Computed values

- zircon-type PrCrO4: v2-sregTM calculated bandgap energy 0.00 eV
- LiBeAs (P63mc), (11-20) surface, 5.8 Å film: HISS calculated bandgap energy 1.37 eV
- As7 Ga3 In5 N1 (#146): r2SCAN0 (remark: doubtful: the run may have ended in a false, metastable or unconverged electronic or spin state) calculated bandgap energy 0.60 eV
- Au1 In8 (#139), (100)-oriented surface, 19.6 Å thick: HISS calculated bandgap energy 0.00 eV
- Al2SiS (I-42d), (110) surface, 7.8 Å film: HISS calculated bandgap energy 1.49 eV
- I1 Se12 Ta3 (#128): HSE06 (remark: doubtful: the cell's symmetry or starting geometry may have kept it from a lower structure) calculated bandgap energy 0.51 eV
- CdBe2Se2S (Cc): HSE06 calculated bandgap energy 3.53 eV
- Te3 V1 (#11): vdW-DF-C09 calculated bandgap energy 0.00 eV
- Nb3AsP2 (Fdd2): r2SCAN calculated bandgap energy 0.00 eV
- fluorite-type PtIn2: HSE12 calculated bandgap energy 0.00 eV
- La6As2S (C2/m): AM05 calculated bandgap energy 0.00 eV
- Hg2 Mg3 Se5 (#119), (100)-oriented surface, 6.4 Å thick: HISS calculated bandgap energy 2.17 eV
- As1 P1 Sr2 Zn1, thin film exposing the (100) face, approximately 14 Å thick, indexed in the ordered unit cell, with Bi on the outermost P sites: EV93 calculated bandgap energy 0.00 eV
- F2 O6 P2 Te1 (#147), isolated sheet, 2-layer slab: rev-vdW-DF2 calculated bandgap energy 3.92 eV
- Pt1 Rh1 Ti1 Zn1 (#119), (100)-oriented surface, 6.0 Å thick: HSE06 calculated bandgap energy 0.00 eV
- Al1 Co2 Mo1 (#123), (110)-oriented surface, 5.7 Å thick: HSE06 calculated bandgap energy 0.00 eV